PdGeTe3 [R-3m, no. 166] by r2SCAN+rVV10 -> bulk elastic modulus 42 GPa
Pd3Cu2Au4Sn(10-11) slab [R-3m, no. 166] by r2SCAN+rVV10 -> work function φ 4.7 eV
CsCl-type LuRh by r2SCAN -> rigidity modulus 53 GPa, elastic modulus (E) 140 GPa
MgPH [C2, no. 5] by HSE06 -> calculated lowest direct bandgap 3.27 eV, density 1.80 g/cc, formation energy with respect to competing phases 28 meV atom⁻¹
Mg35Mn4GeO40 [Cm, no. 8] by r2SCAN+U -> maximum on-site magnetic moment 4.21 μ_B, min(E_non-FM) − E_FM -49 meV per magnetic atom
Pt8Ag14F [P3m1, no. 156] by r2SCAN -> ΔE_f -0.2 eV per atom
WAlB [I41/amd, no. 141] by r2SCAN -> mean atomic volume 12 Å³ per atom
Mn4VS5 [I4/m, no. 87] by r2SCAN+rVV10 -> density 4.27 g/cc, formation energy with respect to competing phases 30 meV atom⁻¹, cohesive energy E_c 4.54 eV per atom
orthorhombic SrUO4 by DD-r2SCANH with spin-orbit coupling -> offset of the lowest direct gap above the band gap computed with DD-r²SCANH 0.00 eV
La8Ti7IrNb7MoO48 [P1, no. 1] by r2SCANh -> calculated band gap with SOC 1.83 eV, density 5.80 g/cc, formation energy with respect to competing phases 13 meV atom⁻¹
In4SnBi2Te [I-42m, no. 121] by r2SCAN+rVV10 -> density 6.32 g/cc, formation energy with respect to competing phases 12 meV atom⁻¹, cohesive energy E_c 2.82 eV per atom, density of states at the Fermi level 0.00 per eV per atom
Hf15SnGe16 [Cm, no. 8] by r2SCAN -> bulk elastic modulus 128 GPa
Nb4BS4 [I4/mcm, no. 140] by r2SCAN -> net spin moment 0.0 μB/atom
In13N8 [R3m, no. 160] by r2SCAN+rVV10 -> density 6.95 g/cc, formation energy with respect to competing phases 33 meV atom⁻¹, cohesive energy E_c 3.55 eV per atom, density of states at the Fermi level 0.11 per eV per atom
ZnRh2Se4 [Fd-3m, no. 227] by r2SCAN -> net spin moment 0.0 μB/atom
Mg4CdTe5(001) slab [I-4m2, no. 119], against: water by r2SCAN+rVV10 -> semilocal ionization energy 5.75 eV, electron affinity (semilocal DFT) 3.06 eV
Rb2NaLiSrCa3I12 [C2, no. 5] by r2SCAN+rVV10 -> ΔE_f -1.7 eV per atom
GaSiTe [P63mc, no. 186] by r2SCAN+D4 -> ΔE_f -0.3 eV per atom
Y16Pt7Ge8 [Pm] by r2SCAN -> density 7.66 g/cc, formation energy with respect to competing phases 37 meV atom⁻¹, cohesive energy E_c 5.55 eV per atom, density of states at the Fermi level 0.31 per eV per atom
ZnGa4GeSi3O15 [P21/m] by HSE06 -> ΔE_f -2.2 eV per atom
SrB2O4 [Pbcn, no. 60] by r2SCAN -> weighted surface energy of the Wulff shape 0.59 J m-2, area fraction of the dominant facet family in the Wulff shape 43 %, flatness of the equilibrium crystal habit 1.78, elongation of the crystal's equilibrium form 1.23, sphericity Ψ of the equilibrium particle shape 0.81, nanoparticle formation energy (size 5 nm) -2.848 eV per atom
Sr7Sn10As12 [P2/m, no. 10] by r2SCAN+rVV10 -> density 5.52 g/cc, formation energy with respect to competing phases 6 meV atom⁻¹, cohesive energy E_c 3.68 eV per atom, density of states at the Fermi level 0.05 per eV per atom
PtRuSbTe3(010) slab [P21, no. 4] by r2SCAN+rVV10 -> γ_surf 0.8 J m-2
Os2GeSi(021) slab [P21, no. 4] by r2SCAN (remark: may be polar) -> γ_surf 2.1 J m-2
KSr2GdSn12O16 [P3, no. 143] by r2SCAN -> density 5.71 g/cc, formation energy with respect to competing phases 80 meV atom⁻¹, cohesive energy E_c 4.70 eV per atom
Cs2K2MgIn2As4 [Pccm, no. 49] by r2SCAN -> net spin moment 0.0 μB/atom
NaMg7GeV15O32 [P1, no. 1] by r2SCAN+U -> mean atomic volume 11 Å³ per atom
Ca2YTh3Sb6 [C2/m] by r2SCAN -> ΔE_f -1.2 eV per atom
BaCu4Se3 [P4/mmm, no. 123] by r2SCAN -> ΔE_f -0.6 eV per atom
Ni8CoSn4Te8 [P63/mmc, no. 194] by r2SCAN -> ΔE_f -0.2 eV per atom
KThIr3Ge3 [P4/nmm, no. 129] by r2SCAN+rVV10 -> bulk elastic modulus 49 GPa
NdAg9Au17 [Imm2, no. 44] by r2SCAN -> density 15.30 g/cc, formation energy with respect to competing phases 74 meV atom⁻¹, density of states at the Fermi level 0.31 per eV per atom